Mg₂GeO₄ (magnesium orthogermanate) (#70), neutral Ge vacancy, 28-atom cell by rMGGAC → net spin moment of the cell 4 μB, largest spin moment on one atom 0.770 μB
BaH₂Cu₃V₂O₁₀ (#12), S at the O position (site 1 of 4), 1 in 20 by r²SCAN+D3(BJ) (remark: not the ground state) → net spin moment of the cell 6 μB, largest spin moment on one atom 0.723 μB